Formula & Space group & System & Method & Remark & Effective (Arrhenius) formation energy at 300 °C (stoichiometric crystal) [eV] & Effective (Arrhenius) formation energy at 300 °C (0.2 at.% excess Ta) [eV] \\
\hline
Al$_3$Ta (tantalum trialuminide) & No. 139 & Ta_Al antisite paired with an Al interstitial, most stable configuration found, D0_22 phase & PBEsol + dilute-defect thermodynamics & not checked against measurements & 5.27 & 4.30 \\